Computed values

Tin at the platinum position in PtSbTe (P213) (1 out of 8) was studied in SevenNet-0 (machine-learned potential), where its substitution energy equals 1.27 eV.

Tin at the antimony position (site 2 of 3) in SbS (P-3m1) (1 out of 24) was studied in rVV10 (remark: doubtful), where its substitution energy equals -0.44 eV.

Tellurium at the sulfur position in K2Na2SSe (P4mm) (1 out of 4) was studied in r²SCAN+rVV10, where its substitution energy equals 0.58 eV.

Within r2SCAN, nitrogen at the oxygen position (site 1 of 2) in CsK2YbP2O8 (P-3m1) (1 out of 16) is found to have a substitution energy of 5.59 eV.

Within r2SCAN, niobium at the iridium position in CuNiIrS4 (Imma) (1 out of 4) is found to have a substitution energy of -1.81 eV.

Within PBEsol, zirconium at the hafnium position in Hf4SiP (P4/mcc) (1 out of 16) is found to have a substitution energy of -0.10 eV.

Aluminum at the magnesium position (12-fold site) in Mg6ZnIn2 (P-62m) (1 out of 18) was studied in HSE06 (remark: doubtful: it includes the strain energy of another functional's geometry), where its substitution energy equals 0.21 eV.

Within PET-OMAD-S (machine-learned potential), indium at the gold position (site 1 of 2) in La2Au3Ag (Fmmm) (1 out of 18) (remark: doubtful: it relaxed to a cell whose proportions differ from the given one's by over 8%) is found to have a substitution energy of 0.05 eV.

Bismuth at the tellurium position in stannite Cu2CdGeTe4 (1 out of 16) was studied in OFR2 (remark: doubtful: it includes the strain energy of another functional's geometry), where its substitution energy equals 1.06 eV.

Silver at the copper position in stannite-type Cu2CdSiTe4 (1 out of 8) was studied in PET-OMAD-S (machine-learned potential), where its substitution energy equals 0.12 eV.

Molybdenum at the titanium position (site 2 of 2) in Ni3Ti-type TiPd3 (1 out of 12) was studied in r²SCAN+rVV10 (remark: doubtful: it includes the strain energy of another functional's geometry), where its substitution energy equals 3.24 eV.

Cadmium at the manganese position in V3CrMn (C2/c) (1 out of 6) was studied in WC (remark: doubtful: it includes the strain energy of another functional's geometry), where its substitution energy equals 2.78 eV.

Si substituting for Sb in Hf2CSb (R-3m) (1 in 7) was studied in PBEsol, where its substitution energy equals 0.17 eV.

Sn substituting for C in Si2CN4 (Aea2) (1 in 4) was studied in r2SCAN, where its substitution energy equals 4.00 eV.

Within rVV10, Te substituting for Br in Y2O2BrI (P4mm) (1 in 4) is found to have a substitution energy of 2.96 eV.

Within r²SCAN+rVV10, Bi substituting for Hg in Ag2HgSnSe2Te2 (Fmm2) (1 in 4) (remark: doubtful: it includes the strain energy of another functional's geometry) is found to have a substitution energy of 0.50 eV.

Y substituting for Sn in pyrite-type SnO2 (Pa-3) (1 in 8) was studied in SevenNet-l3i5+D3(BJ) (machine-learned potential), where its substitution energy equals -3.53 eV.

Selenium at the oxygen position (4-fold site) in hexagonal La2O3 (1 out of 27) was studied in HSE06 (remark: doubtful: it includes the strain energy of another functional's geometry), where its substitution energy equals 4.64 eV.

Within HSE06, lutetium at the scandium position (next to 3 La and 9 Sc) in La2Sc3 (R-3m) (1 out of 21) (remark: doubtful: it includes the strain energy of another functional's geometry) is found to have a substitution energy of -0.07 eV.

Within HSE06, Sr substituting for Mg in wurtzite MgTe (P63mc) (1 in 24) (remark: doubtful: it includes the strain energy of another functional's geometry) is found to have a substitution energy of -0.93 eV.

Magnesium at the titanium position in Ti4Ir7Si6 (Im-3m) (1 out of 8) was studied in r²SCAN+D3(BJ)-ATM, where its substitution energy equals 0.50 eV.

Within MACE-MPA-0 (machine-learned potential), hafnium at the molybdenum position in NbMo2Si6 (C222) (1 out of 8) is found to have a substitution energy of 0.51 eV.

Gold at the platinum position (site 3 of 5) in Pt7Cu5 (C2) (1 out of 21) was studied in PBEsol, where its substitution energy equals 0.26 eV.

Within r2SCAN, Al substituting for Sn (site 2 of 2) in AgSn2As3 (Cc) (1 in 12) is found to have a substitution energy of -0.67 eV.

Within PBEsol, titanium at the chromium position in K2LiCrF6 (Fm-3m) (1 out of 4) is found to have a substitution energy of -2.34 eV.

Manganese at the silicon position in wurtz-stannite Cu2CdSiS4 (1 out of 4) was studied in r²SCAN+rVV10, where its substitution energy equals 0.55 eV.

Within rev-vdW-DF2, arsenic at the nitrogen position (next to 2 Ga and 4 Sc) in Sc2InGaN4 (Pmmm) (1 out of 16) (remark: doubtful: it includes the strain energy of another functional's geometry) is found to have a substitution energy of 4.28 eV.

Ta substituting for Cr in K2MgH4Cr2O10 (P-1) (1 in 6) was studied in PBEsol (remark: doubtful: the cell isn't fully relaxed), where its substitution energy equals -0.05 eV.

Zinc at the bismuth position in Rb2LaBiSe4 (P2/m) (1 out of 4) was studied in PBEsol, where its substitution energy equals 1.64 eV.

Within PET-OMat-S+D3(BJ) (machine-learned potential), ruthenium at the rhodium position in ScZnRhO4 (Imma) (1 out of 4) is found to have a substitution energy of 0.34 eV.

Cadmium at the scandium position in Sc2WRh9 (P4/mmm) (1 out of 8) was studied in r2SCAN, where its substitution energy equals 2.63 eV.

Within r2SCAN, Zn substituting for Tl in TlBr (P63/mmc) (1 in 18) is found to have a substitution energy of 1.77 eV.